Calculated properties

SevenNet-l3i5 (machine-learned potential) run on rhombohedral SbAs (antimony arsenide) [R3m, #160], under +1.5% shear between [11-20] and [0001] (remark: without LO-TO splitting) finished: highest Γ-point phonon frequency = 191 cm⁻¹
MACE-MPA-0 (machine-learned potential) run on monoclinic CGeSi10 [Cm, #8] (remark: without LO-TO splitting) finished: highest Γ-point phonon frequency = 517 cm⁻¹
DFT (PBEsol) run on β-molybdenum digermanide, +0.5% (001) biaxial strain (remark: without LO-TO splitting) finished: highest Γ-point phonon frequency = 264 cm⁻¹
MACE-MPA-0 (machine-learned potential) run on tetragonal europium ruthenium gallium arsenide EuRu2GaAs [I4mm, #107] (remark: without LO-TO splitting) finished: highest Γ-point phonon frequency = 260 cm⁻¹